When an O atom (neighbours In at 2.05 Å (which has 4 O), In at 2.16 Å (5 O), In at 2.31 Å (6 O), In at 2.35 Å (6 O); 2.18 Å from the defect) at an O vacancy (charge +2; the missing O was bonded to 3 In and 1 Ga; nearest metals In at 2.4 Å, In at 2.4 Å, Ga at 2.5 Å, In at 2.6 Å and Ga at 3.1 Å) in non-crystalline In-Ga oxide of metal composition In:Ga = 1:1 (broadened by 1 eV, energy scale aligned to the experimental peak of ZnO) is calculated with LAK with a full core hole on r2SCAN geometries (remark: such values missed their lab check; a learned potential made the glass; includes a lasting rearrangement of the glass), the O K-edge absorption onset at a cross section of 0.25 Mb is 531.45 eV, the E_centroid (O K-edge XAS, 528–548 eV) is 538.12 eV, the X-ray absorption peak energy Ep (O K edge, 1st of 3 peaks) is 533.0 eV, the hν at the 2nd of 3 O K-edge absorption maxima is 537.7 eV and the photon energy at the 3rd of 3 O K-edge absorption maxima is 542.0 eV.